Q: What does rev-vdW-DF2 give for the bond-breaking step N2O* → N2* + O* on chlorine-precovered molybdenum (110), 8.9 Cl nm⁻² (cell cross-section 1.12 nm^2) (remark: this method missed its lab check on clean surfaces' barriers; the layer rearranges into a higher form than its reference, and a lower one may exist; the barrier may be far too high, as the path may not begin at the reactant's lowest pose)?
A: The reverse activation barrier from the separately adsorbed products is 3.19 eV.

Q: What does RPBE//rev-vdW-DF2 give for the elementary reaction HCN* → CH* + N* on Si-terminated WSi2(112) (tetragonal phase) at a preadsorbed Si coverage of 14.5 nm⁻² (cell cross-section 1.24 nm^2) (remark: the surface itself rearranges; the search may have missed a lower arrangement of the layer)?
A: The reverse activation barrier from the separately adsorbed products is 2.14 eV, the energy of the transition state relative to the gas-phase reactant is -0.71 eV and the energy of the transition state less that on the clean surface, both relative to the gas is -0.84 eV.